HSE06 run on C interstitial near the interface of SiO2 on the (0001) and (000-1) faces of 4H-SiC, model 3, 0.6 Å deep in amorphous SiO2 (interface 2, C-face 4H-SiC(000-1)/SiO2), Q = +2: 1 C, 1 O, Q = -2: 1 C, 1 H, 1 O, 1 Si (remark: one site in one model; one charge is only metastable; includes a wider rearrangement of the stack; the defect moves or rebonds away from this site; this method missed its lab check) finished: defect level (0/-1) above E_V of 4H-SiC = 3.47 eV, depth of the 0/-1 charge transition level below the conduction band edge of 4H-SiC = -0.33 eV, (0/-1) charge transition level above the VBM of amorphous SiO2 = 6.09 eV, (0/-1) charge transition level below the CBM of amorphous SiO2 = 1.39 eV, defect level (0/-2) above E_V of 4H-SiC = 3.27 eV, depth of the 0/-2 charge transition level below the conduction band edge of 4H-SiC = -0.13 eV